{"compound": "CaHg3", "space_group": "Pm-3m", "method": "r²SCAN, for the best-conducting or the mean polarisation", "energy of the first plasmon for the polarisation of highest conductivity or averaged over polarisations [eV]": 6.64}